Calculated properties

With HSE06, we obtain for interstitial C near the interface of Al2O3 on 4H-SiC(0001) (3.1 Å into the amorphous Al2O3 from interface 1, the Si face, (0001), of 4H-SiC against Al2O3, bonded to 1 Al + 2 O at charge +2, bonded to 4 Al at charge -4) (remark: one site in one model; this method missed its lab check) an isotropic part of the C$\bar{1}$3 hyperfine tensor on the atom with the most spin, charge state -1 of 52.3 MHz.
Calculations on a C dangling bond (backed by three C, a C on a Si site of the top layer) with added O near the interface of SiO2 on the polar faces of 4H-SiC (model 4) (depth 1.1 Å in the 4H-SiC, SiO$_{2}$ on Si-face (0001), interface 1) with HSE06 (remark: one site in one model; the defect moves or rebonds away from this site; this method missed its lab check) yield an isotropic part of the C$\bar{1}$3 hyperfine tensor on the atom with the most spin, charge state 0 of 93.1 MHz.